Simulation summary

With r2SCAN+rVV10, we obtain for α-cristobalite SiO2(101) (4.9 single silanols per nm²) with adsorbed F2 (coverage 0.61 per nm², reacted: split into F (on Si) and OHF (with OH from the surface, unbound), 1 F-F bond opened) (remark: this method missed its lab check; other products may be lower) a reactive adsorption energy relative to the gas-phase molecule (negative = exothermic) of -2.18 eV.